{"compound": "YNi2Ga", "system": "thin film exposing the (11-20) face, about 12 Å thick (on the ordered crystal's own axes), with In for the outermost Ga", "method": "MVS", "electron work function [eV]": 4.3}
{"compound": "(11-20) trigonal BaSrZn2SiSn surface", "space_group": "No. 156", "system": "6.7 Å film", "method": "r2SCAN", "E_surf [J/m²]": 0.9}
{"compound": "trigonal LaPtI", "space_group": "No. 164", "system": "isolated sheet, 1 layer", "method": "LDA+SOC", "calculated bandgap energy [eV]": 1.1}
{"compound": "(100) monoclinic Mg4CuIn surface", "space_group": "No. 15", "system": "7.6 Å film", "method": "PBEsol", "E_surf [J/m²]": 0.9}
{"compound": "tetragonal TiSiO4", "space_group": "No. 113", "method": "TM", "calculated minimum direct band gap [eV]": 1.785}
{"compound": "Hf2Zr4TiN7", "space_group": "Cm", "system": "neutral N vacancy (site 6 of 7), 42-atom cell, from the pure elements", "method": "PBEsol", "E_form [eV]": 3.4}
{"compound": "(110) tetragonal Co4Pt5Ni surface", "space_group": "No. 123", "system": "5.7 Å film", "method": "HSE06", "remark": "doubtful: the cells may be in different spin or electronic states, so their differences needn't come from the stated change", "DOS within ~0.2 eV of EF [states/eV per atom]": 0.385, "spin polarisation in the vicinity of the Fermi level [%]": -37.46, "maximum site-projected spin moment [Bohr magnetons]": 2.574}
{"compound": "monoclinic ordered GaTe0.5Se0.5", "space_group": "No. 10", "method": "r2SCAN+D3(BJ)", "volume per atom [Å³ per atom]": 28}
{"compound": "SiAsS", "system": "isolated sheet", "method": "r2SCAN", "CBM depth below vacuum [eV]": 3.8}
{"compound": "In3AlSb4", "space_group": "C2", "system": "neutral Sb vacancy (next to 1 Al and 3 In), 48-atom cell, from the pure elements", "method": "HSE06", "remark": "doubtful: it includes the strain energy of another functional's geometry", "E_form [eV]": 3.0}
{"compound": "monoclinic La8P4Se3", "space_group": "No. 12", "method": "r2SCAN", "volume per atom [Å³ per atom]": 30}
{"compound": "TaMoS2Te2", "space_group": "P3m1", "system": "Cl substituting for S (site 2 of 4), 1 in 12", "method": "rVV10", "lattice parameter a [Å]": 3.486, "c-axis lattice parameter [Å]": 26.53, "average distance from the dopant site to its 3 nearest neighbors [Å]": 2.610, "volume change per atom [%]": 0.482}
{"compound": "L12 Au3Cu", "system": "Sn-for-Au substitution, 1 in 24", "method": "r2SCAN", "DOS within ~0.4 eV of EF [states/eV per atom]": 0.292}
{"compound": "Lu4ZrTi3O14", "space_group": "R-3m", "method": "MACE-MPA-0 (machine-learned potential)", "Hill shear modulus [GPa]": 96.76, "Hill Young's modulus EH [GPa]": 247.6, "highest zone-center phonon frequency of the computed cell [cm^-1]": 787.0, "Poisson's ratio (Voigt–Reuss–Hill average)": 0.279, "aggregate compressional wave velocity VP [km/s]": 6.552, "polycrystalline shear wave velocity [km/s]": 3.626}
{"compound": "rhombohedral MgPb3S3Se", "space_group": "No. 160", "method": "DD-RSH-CAM", "calculated largest gap near EF [eV]": 0.620, "calculated HOMO-LUMO energy gap ΔEHL [eV]": 0.620}
{"compound": "FePd2Zn", "system": "thin film exposing the (110) face, about 8 Å thick, with Ag for the outermost Zn", "method": "vdW-DF-cx", "calculated bandgap energy [eV]": 0.0}